{"formula": "pseudomorphic Ni on Ru(0001)", "xc": "r²SCAN+rVV10", "epitaxial strain vs. relaxed fcc (111) of the film material (tension > 0) [%]": 10.0}